Formula & Symmetry & Functional & Largest lasting moment of a d shell in the paramagnet [μB] & Largest instantaneous moment of a d shell [μB] & Mass enhancement of the quasiparticles \\
\hline
Pt$_3$Co & I4/mmm & PBEsol+DMFT & 1.655 & 1.929 & 3.166 \\